DFT results

- amorphous Al2O3 with 7.2 OH per nm², reaction CH3S* + H* → MeSH at a full inhibitor layer of methanethiol (bound by MeSH + OH* → CH3S* + H2O; 4.5 per nm²), 1.11 nm² cell: transition-state theory on rev-vdW-DF2//r2SCAN+rVV10 (remark: r2SCAN+rVV10 missed its lab check on layers' densities and losses; an unconfirmed saddle; one patch of a glass that a learned potential made; the slab has a lower form; with estimated vibrations) log10 of net reaction events per site per second at 150 °C, disregarding competing reactions -3.2, log10 of net reaction events per site per second at 250 °C, disregarding competing reactions 0.7, log10 of net reaction events per site per second at 350 °C, disregarding competing reactions 3.3, log10 of net reaction events per site per second at 450 °C, disregarding competing reactions 5.1
- methylated amorphous SiO2 as a model for SiOCH, with 2.8 Si–CH3 nm⁻² and 1.4 OH nm⁻², reaction Ru(acac)2(CO)2 → Ru(acac)2(CO)* + CO (Ru(acac)2(CO)2 = bis(acetylacetonato)dicarbonylruthenium), surface cell area 1.45 nm², p = 10 Pa: transition-state theory on ωB97M-V//r2SCAN+rVV10 (remark: r2SCAN+rVV10 missed its lab check on sticking probabilities; one patch of a glass that a learned potential made; the slab may have a lower form; with estimated vibrations) log10 of net reaction events per site per second at 150 °C, disregarding competing reactions -6.9, log10 of net reaction events per site per second at 250 °C, disregarding competing reactions -6.2, log10 of net reaction events per site per second at 350 °C, disregarding competing reactions -5.7, log10 of net reaction events per site per second at 450 °C, disregarding competing reactions -5.3
- pristine W(110), reaction MoO2Cl2 → MoOCl2* + O* at a full inhibitor layer of butylphosphonic acid (bound by BuPO3H2 → PC4H10O3* + ½ H2; 5.4 per nm²), surface cell area 1.48 nm², p = 10 Pa: transition-state theory on optB88-vdW//r2SCAN+rVV10 (remark: not checked against measurements; a higher saddle may lie on the way; from a constrained structure, not a true saddle; other bonds change too; the adsorbed precursor is ionized, so this holds only at about one per cell; the inhibitors move aside, over an unknown barrier; the product can fall back, so it assumes a further step that takes 1 s; the top may be a constrained point on the way into the layer; with estimated vibrations) log10 of net reaction events per site per second at 250 °C, disregarding competing reactions -11.4, log10 of net reaction events per site per second at 400 °C, disregarding competing reactions -10.2, log10 of net reaction events per site per second at 550 °C, disregarding competing reactions -10.9
- amorphous Si3N4 with 4.3 NH2 and 4.3 NH per nm², reaction N-H* + Ru(tmm)(CO)3 → N-Ru(CO)3(tmm·H)* (Ru(tmm)(CO)3 = tricarbonyl(trimethylenemethane)ruthenium) at a full inhibitor layer of benzoic acid (bound by PhCOOH + NH2* → C7H5O2* + NH3; 4.3 per nm²), less one molecule per cell,, 1.16 nm² cell, gas at 10 Pa: transition-state theory on r2SCAN+rVV10 (remark: not checked against measurements; from a constrained structure, not a true saddle; its edge-sharing tetrahedra may be unusually reactive; one patch of a glass that a learned potential made; the product can fall back, so it assumes a further step that takes 1 s; the slab has a lower form; the true top may be higher; with estimated vibrations) log10 of net reaction events per site per second at 150 °C, disregarding competing reactions -33.7, log10 of net reaction events per site per second at 250 °C, disregarding competing reactions -29.9, log10 of net reaction events per site per second at 350 °C, disregarding competing reactions -27.2